Computed values

According to CCSD(T)//ωB97X-D3(BJ), the protonolysis reaction RuF₅(g) + HI(g) → RuF₄I(g) + HF(g) (remark: the same calculation in ωB97M-V missed its lab check on activation energies; its basis overbinds saddles with such heavy atoms, so the barrier is probably too low) has a quartet-path enthalpy barrier at 298 K measured from the separated reactants of -62.1 kJ/mol.
At the PBE0-D3(BJ)//ωB97X-D3(BJ) level, Rh(Me-amd)(CO)₂(g) + O(g) → Rh(CH₃NC(CH₃)NCH₂)(CO)₂(g) + OH(g) (Me-amd: N,N'-dimethylacetamidinate) (remark: the same calculation in ωB97M-V missed its lab check on activation energies) shows an enthalpy of activation at 298 K (triplet pathway, from separated reactants) of -58.9 kJ/mol.